DFT results

N12 gives a Pt substitutional on Pd in Ag2PdCa3 (P4/mmm, no. 123) (sublattice concentration 1/4) a density of states within about 0.4 eV of the Fermi energy of 0.564 states/eV per atom.
GGA-PBEsol predicts that CuPt5Mg4 (P4/mmm, no. 123) (remark: doubtful) has a density of states within about 0.4 eV of the Fermi energy of 0.278 states/eV per atom.